First-principles data

elementary step Al(C<sub>2</sub>H<sub>5</sub>)<sub>2</sub>Cl* → Al(C<sub>2</sub>H<sub>5</sub>)<sub>2</sub>* + Cl* on the Al-terminated (110) surface of γ-TiAl / r2SCAN+rVV10//rev-vdW-DF2 (remark: the same calculation in rev-vdW-DF2 missed its lab check; the slab's lower magnetic state isn't used; a reactant or product has no intact minimum) / E<sub>TS</sub> − E<sub>IS</sub>, with the adsorbed reactant as initial state: 0.26 eV / transition-state energy relative to the gas-phase reactant: -1.41 eV
N<sub>2</sub>O on fluorinated bixbyite In<sub>2</sub>O<sub>3</sub>(111) (10.1 F/nm²), intact molecule, surface coverage 0.56 nm^-2 / RPBE-D3//r2SCAN+rVV10 (remark: not checked against measurements; one of several forms of this termination) / electronic adsorption energy ΔE<sub>ads</sub>, exothermic negative: -0.24 eV
Si (#227), iron replacing silicon at the Shockley partial of 30° character, Burgers vector 1/6⟨112⟩, line along ⟨110⟩, glide plane (111), core structure: glide set, with its core atoms paired along the line, one defect per 15.4 Å of line / dielectric-dependent r2SCAN hybrid on r2SCAN geometries (remark: the same calculation in r2SCAN missed its lab check) / binding energy to the dislocation in charge state -1 (positive = attractive): 0.79 eV
amorphous In-Zn-O with In:Zn = 1:3, O atom (bonded to 1 In and 3 Zn; to 1 In and 2 Zn without the defect; 2.52 Å from the defect) at interstitial H (charge -1; as H on metal; nearest metals Zn at 1.7 Å, Zn at 1.7 Å, Zn at 2.6 Å, In at 3.0 Å and Zn at 3.1 Å) / HSE06 on r2SCAN geometries (remark: such values missed their lab check; a learned potential made the glass; usually not the lowest form at this charge; includes a lasting rearrangement of the glass) / ¹⁷O quadrupolar coupling constant C_Q: -4.28 MHz
Ir(acac)(CO) adsorbed on Al/Ir-terminated IrAl(110), acac: acetylacetonate / r2SCAN+rVV10//rev-vdW-DF2 (remark: the same calculation in rev-vdW-DF2 missed its lab check) / formation energy (reference phases: Ir(s), CH<sub>4</sub>(g), H<sub>2</sub>O(g), H<sub>2</sub>(g)): 6.49 eV
dissociative electron attachment to gas-phase SiHBr yielding SiH⁻ + Br / r2SCAN-D4//ωB97X-D3(BJ) (remark: not checked against measurements) / thermochemical threshold E<sub>th</sub>(0 K): 2.32 eV
SiIN(CH<sub>3</sub>)<sub>2</sub>* decomposition to SiN(CH<sub>3</sub>)<sub>2</sub>* + I* on the Si termination of C49-TiSi<sub>2</sub>(021) in the a < c < b cell setting / optB88-vdW//rev-vdW-DF2 (remark: not checked against measurements) / reaction energy relative to isolated adsorbed species, without coadsorbate interactions: -0.53 eV
Si<sub>3</sub>N<sub>4</sub> (amorphous, 4.3 F and 4.3 NH per nm² of surface), reaction N-H* + Ru(tmm)(CO)3 → N-Ru(CO)3(tmm·H)* (Ru(tmm)(CO)3 = tricarbonyl(trimethylenemethane)ruthenium), 1.16 nm² surface unit cell / optB88-vdW//r2SCAN+rVV10 (remark: not checked against measurements; its edge-sharing tetrahedra may be unusually reactive; one patch of a glass that a learned potential made; the slab has a lower form) / reaction energy before product desorption, relative to the separated reactants: -0.55 eV
substitutional Mn on Al sites at the RuAl(110)/TiN(111) interface (Ti-terminated TiN), on the most open Al position, 1 solute per 1.64 nm², 13:21 surface-cell ratio, 11.3° in-plane rotation, TiN under 1.7% and -1.2% strain / r2SCAN meta-GGA (remark: not checked against measurements; an idealized interface, with no sites tried inside the TiN) / solute binding energy relative to a substitutional site in bulk RuAl, negative if bound: 0.16 eV
gaseous NiH(dmap), name: (1-dimethylamino-2-propoxo)hydridonickel / binary-encounter-Bethe (BEB) theory on Hartree-Fock orbitals with an ωB97M-V threshold (remark: not checked against measurements; its ionization threshold is unsure; Hartree-Fock's electronic state may differ from DFT's) / peak value of the total electron ionisation cross-section Q<sub>ion</sub>: 18.5 Å² / electron ionization (EI) cross-section peak energy: 86 eV
hydroxylated (-111) surface of monoclinic HfO<sub>2</sub> with 2.3 terminal and 2.3 bridging OH groups per nm², N atom (in C2H7N, which has no bond to the surface; bonded to H and 2 C; donating an H bond to O) of reacted Zr(NMe2)4 (split into C6H18N3Zr (on Hf and O) and C2H7N (with H from the slab, with no bond to the surface)), surface concentration Γ = 0.76 nm⁻² / HSE06 ΔSCF on r2SCAN+rVV10 geometries (remark: its lab check passed, but had no case like this; other products may be lower) / BE(N 1s) relative to E<sub>vac</sub> of the surface prior to adsorption (single-line experimental calibration): 403.84 eV
one Y atom on suspended single-layer 1H-TaS<sub>2</sub> with one O substituting for S on the upper side / rev-vdW-DF2 (remark: the same calculation in r2SCAN+rVV10 missed its lab check) / binding energy at the most stable site, relative to the free atom (positive = bound): 7.28 eV / transition-state energy for penetration relative to the free atom: -2.84 eV / energy change on moving one Y atom from the bulk to its most stable site: -3.05 eV / transition-state energy for passing through the sheet, relative to bulk Y: 1.39 eV / energy at the most stable site relative to an adatom on the pristine sheet: -0.62 eV / relative energy of the pass-through transition state (zero: adatom on pristine sheet): 3.82 eV
D024 HfPd<sub>3</sub> (#194), cell and coordinates from the r²SCAN meta-GGA / PBEsol + Boltzmann transport with a constant mean free path (remark: the same calculation in r2SCAN missed its lab check) / apparent carrier conc. n<sub>Hall</sub> at 295 K (from magnitude of avg. R<sub>H</sub>): 1.51 ×10²² cm⁻³ / μ<sub>H</sub>/λ at 295 K (mean free path λ in nm): 1.06 cm2/V·s
MoCl5 adsorbed on hydroxylated α-Al2O3(0001), with 15.3 bridging OH per nm², coverage 0.73 per nm², reacted: MoOHCl5 (with OH from the surface, unbound) / HSE06-D3//r2SCAN+rVV10 (remark: not checked against measurements; other products may be lower) / reaction energy for chemisorption from the gas, with reaction at the surface (negative = exothermic): -1.51 eV
TaReSi (P-62m), r2SCAN structure / r2SCAN + SOC + Boltzmann transport with a constant mean free path (remark: the same calculation in r2SCAN missed its lab check; the mean Hall coefficient's sign depends on the scattering that is assumed; may not be converged) / 295 K ordinary Hall coeff. (low field, B along a, − for electrons, + for holes): -0.864 ×10⁻¹⁰ m³/C / low-field ordinary R<sub>H</sub> (295 K, H ∥ c): -0.248 ×10⁻¹⁰ m³/C / 295 K ordinary Hall coeff. (low field, avg. over directions, − for electrons, + for holes): -0.659 ×10⁻¹⁰ m³/C
CN adlayer on the N-terminated ε-TaN(10-11) surface, 1.12 nm² surface supercell / RPBE//rev-vdW-DF2 (remark: not checked against measurements; the surface itself rearranges; a forced packing, past saturation) / adlayer energy of formation normalized per adsorbate, 12.5 adsorbates per nm², reference gases CH<sub>4</sub>, NH<sub>3</sub> and H<sub>2</sub>: 3.45 eV
gas-phase reaction HfCpCl3 + Si(OCH3)(OSiH3)3 → Hf(CH3O)CpCl2 + SiCl(OSiH3)3, second reactant: a molecular model of a methoxy group; surface modeled: silica / PBE0-D3(BJ)//ωB97X-D3(BJ) (remark: not checked against measurements) / molar reaction enthalpy Δ<sub>r</sub>H at T = 298 K: 29.1 kJ/mol
aqueous equilibrium [Co(HO2)2(H2O)3] + HO2⁻ ⇌ [Co(HO2)3(H2O)3]⁻, ligand, in any protonation state: peroxide / r2SCAN-D4/SMD//B3LYP-D4 with 12 explicit outer waters (remark: the same calculation in ωB97M-V/SMD missed its lab check; the method's mean absolute error on like measurements is 1.9 log units) / log10 of the complex formation constant at 25 °C: 4.2
gas-phase bond cleavage in TeOF<sub>3</sub>⁻ yielding TeF<sub>3</sub> + O⁻ / ωB97M-V//ωB97X-D3(BJ) (remark: not checked against measurements) / energy of dissociation at 0 K: 6.11 eV
CH<sub>3</sub>CHCH(a) → CH<sub>3</sub>CCH(a) + H(a) on the Si-terminated (110) face of Mo<sub>3</sub>Si / r2SCAN+rVV10//rev-vdW-DF2 (remark: not checked against measurements) / reaction energy relative to isolated adsorbed species, without coadsorbate interactions: 0.30 eV
gas-phase reaction between MoOCl<sub>4</sub> and CH<sub>3</sub>OH yielding the addition product Mo(CH<sub>3</sub>O)(OH)Cl<sub>4</sub> / ωB97X-D3(BJ) / change in entropy from reactants to products at 298 K and 1 bar: -152.3 J/(mol K) / zero-point energy difference (products minus reactants): 3.7 kJ/mol
β-LiAg (#221), cell and coordinates from the r²SCAN meta-GGA / HSE06 + Boltzmann transport with a constant relaxation time (remark: the same calculation in r2SCAN missed its lab check on Hall coefficients for a constant mean free path) / ordinary low-field Hall coefficient R<sub>H</sub> at 295 K (negative for electrons): -0.672 ×10⁻¹⁰ m³/C
HCN adsorbed on Si/Ti-terminated Ti5Si3(0001) / RPBE//rev-vdW-DF2 (remark: the same calculation in rev-vdW-DF2 missed its lab check on binding energies; its magnetic state may differ from rev-vdW-DF2's; the program warned about an electronic state) / harmonic free energy of adsorption at 10 Pa and 200 °C: -1.94 eV / harmonic free energy of adsorption at 10 Pa and 300 °C: -1.68 eV / harmonic free energy of adsorption at 10 Pa and 400 °C: -1.41 eV
AlN(0001) with 75% of the top-layer Al atoms terminated by NH<sub>2</sub> and 25% by NH<sub>3</sub>, etch step *Al + *NH2 + HF(g) + HF(g) → *Al-F + HF(g) + NH3(g) (HF turning NH2 into NH3, with a second HF as the proton's relay), 1.00 nm² supercell / HSE06-D3(BJ)//r2SCAN+rVV10 (remark: one edge is a state of the slab's back; the polar slab has an unscreened field) / calculated thin-slab energy gap before the reaction step, taking surface states into account: 3.41 eV / E<sub>HOMO</sub> − E<sub>vac</sub> of the slab before reaction: -5.89 eV / slab conduction band minimum (CBM) including surface states, relative to vacuum, before reaction: -2.48 eV / calculated post-step slab gap (thin slab, incl. surface states, free of gaseous products): 3.24 eV / highest occupied orbital energy ε<sub>HOMO</sub> of the slab relative to E<sub>vac</sub> (post-step, any volatile product removed): -6.05 eV / position of the slab's lowest empty electronic level after the step and loss of any gaseous product (vacuum level set to zero): -2.81 eV
GaN, oxygen interstitial migration, path: the lowest for long-range travel within one plane, charge 0 / r2SCAN meta-GGA (remark: a rival form or path lies close; not checked against measurements) / lowest eigenvalue of the saddle-point elastic dipole tensor relative to the orientation-averaged ground state (positive for lattice expansion): -9.7 eV / intermediate principal component of the activation elastic dipole, saddle point minus orientation-averaged ground state (positive if it expands the crystal): 2.4 eV / max. principal value of the migration dipole tensor, transition state minus orientational average of the ground state (> 0 for expansion): 6.7 eV
isolated neutral K–Os atom pair, lowest-energy electronic solution found / scalar-relativistic r2SCAN / HOMO level at 0.3 Å separation: -4.53 eV / HOMO level at 0.35 Å separation: -4.34 eV / HOMO level at 0.4 Å separation: -3.87 eV / HOMO level at 0.45 Å separation: -3.53 eV / HOMO level at 0.5 Å separation: -3.36 eV / HOMO level at 0.6 Å separation: -3.35 eV
the reaction Ru(C2H5)Cl3* → RuCl3* + C2H5* on Ru(0001) / RPBE//rev-vdW-DF2 (remark: further bonds break past the saddle) / E<sub>TS</sub> − E<sub>IS</sub>, with the adsorbed reactant as initial state: 0.80 eV
amorphous In-Ga-O with In:Ga = 1:1, In atom (bonded to 7 O; to 6 O without the defect; 3.18 Å from the defect) at interstitial H (charge +1; as a hydroxyl; nearest metals In at 2.7 Å, In at 2.7 Å, In at 2.9 Å, Ga at 2.9 Å and In at 3.0 Å) / LAK on r2SCAN geometries (remark: such values missed their lab check, which had only other elements; a learned potential made the glass) / indium-115 quadrupolar coupling C_Q: -186 MHz
amorphous In-Ga oxide (In:Ga = 1:2), O atom (neighbours Ga at 1.87 Å (which has 4 O), Ga at 1.98 Å (3 O), Ga at 2.04 Å (5 O), In at 2.40 Å (6 O); 2.9 Å from the defect) at an O vacancy (charge +1; the missing O was bonded to 3 Ga; nearest metals Ga at 1.8 Å, Ga at 2.3 Å, Ga at 2.7 Å, Ga at 2.9 Å and Ga at 3.0 Å) / HSE06 on r2SCAN geometries (remark: a learned potential made the glass; it may ionize in a larger cell; this form is never the stable one in HSE06) / local s spin magnetization inside the PAW sphere: 0.012 electrons / α minus β p-electron population in the atom's PAW sphere: 0.037 electrons
3C-SiC, tellurium replacing carbon, net charge +1, 1 unpaired e⁻, 1E20 defects/cc, temperature 300 K, relaxation-time approx., free-carrier scattering omitted / r2SCAN + T-matrix and Boltzmann transport (remark: this method missed its lab check on dopants that give free carriers; the defect's scattering is probably a little low; leaves out scattering by the defect's spin or reorientation; may not be converged in the phonon mesh) / upper cutoff frequency for 50% of the cumulative phonon thermal conductivity: 2.6 THz / phonon mean free path (MFP) at which cumulative κ reaches 50% of the total: 420 nm
Laves phase CsBi2 (Fd-3m), r2SCAN structure / HSE06 + Boltzmann transport with a constant mean free path (remark: the same calculation in r2SCAN missed its lab check; without dispersion, so weakly bound layers or chains may lie too far apart) / ordinary low-field Hall coefficient R<sub>H</sub> at 295 K (negative for electrons): -0.430 ×10⁻¹⁰ m³/C
the aqueous cleavage of the Si-N bond of Si(OSi(OH)3)(OH)2-NHSiH3 (a cluster model of nitride with silica on it) by acid hydrolysis with H3O⁺, 3 further explicit waters, etchant at 1 mol/L, associative path / ωB97M-V/SMD//B3LYP-D4 (remark: this method missed its lab check) / relative Gibbs energy of the pre-reactive complex (25 °C, separated reactants as zero): 22.5 kJ/mol / activation free energy from the separated reactants to the first transition state (Si–O bond formation) at 25 °C: 33.1 kJ/mol / ΔG(INT1, adduct) at 25 °C relative to separated reactants: 19.1 kJ/mol / ΔG(IM2) relative to isolated reactants (adduct, T = 25 °C): 35.6 kJ/mol / free energy of the third transition state (Si-N bond breaking) with respect to the isolated reactants at 25 °C: 42.1 kJ/mol / relative free energy of the product complex (PC) at 25 °C, with the sum of the isolated reactants set to zero: -36.3 kJ/mol